Ga2Al2B2As5P (C2) / vdW-DF2 (remark: doubtful: it includes the strain energy of another functional's geometry) / energy relative to the composition-weighted average of GaAlBP3 and GaAlBAs3 in their Imm2 forms 12.91 meV/atom